First-principles data

Task: estimate the LAK on r2SCAN geometries result for a Zn atom (neighbours O at 1.89, 1.98, 2.05 and 2.13 Å; nearest metal In at 2.83 Å; 2.56 Å from the defect) at interstitial H (charge 0; as H on metal; nearest metals Zn at 1.8 Å, Ga at 2.2 Å, Zn at 2.4 Å, Zn at 2.6 Å and Ga at 2.7 Å) in amorphous InGaZnO4 quenched at 3 K/ps (remark: a learned potential made the glass; the isotropic part lacks core polarization; this form is never the stable one in HSE06).
Answer: A_iso(⁶⁷Zn) -13.0 MHz, ⁶⁷Zn hyperfine principal value (smallest in magnitude) -12.5 MHz, ⁶⁷Zn HFC tensor principal value of intermediate magnitude -13.0 MHz and principal value of A(⁶⁷Zn) with the largest magnitude -13.4 MHz